DFT results

| formula | symmetry | functional | electrons per atom (filled shells, Cl 3p) | band centre from the valence band top (filled shells, Cl 3p) [eV] |
|---|---|---|---|---|
| trigonal FrPbBiCl6 | P312 | r²SCAN+rVV10 | 5.5 | -1.56 |